Calculated properties

At the r2SCAN meta-GGA level, ordered Au3Ga0.5Al1.5 (P21/m, monoclinic) shows a DOS at EF with SOC of 0.23 per eV per atom.

At the r2SCAN+rVV10 shifted to the HSE06 gap level, C8H4MnO4 (P2/c, monoclinic) shows a refractive index n for 589 nm light polarised at 10° to the c axis of 1.60, a refractive index at 589 nm in a direction 35° from the a axis of 1.97 and a real part of the refractive index for E ∥ b at 589 nm of 2.00.

At the r2SCAN meta-GGA level, Pr2HfS5 (praseodymium hafnium sulfide) (Pnma, orthorhombic) shows an E_f of -2.2 eV per atom.

At the r2SCAN+rVV10 level, RbBaGaTe3 (rubidium barium gallium telluride) (Cmcm, orthorhombic) shows a 4p orbital population per Rb atom (occupied states) of 6.0, a Rb 4p-band center vs. VBM (occupied states) of -11.01 eV, a 5p orbital population per Ba atom (occupied states) of 6.0, a Ba 5p-band center vs. VBM (occupied states) of -12.93 eV, a 4s orbital population per Ga atom (occupied states) of 1.2 and a Ga 4s-band center vs. VBM (occupied states) of -6.49 eV.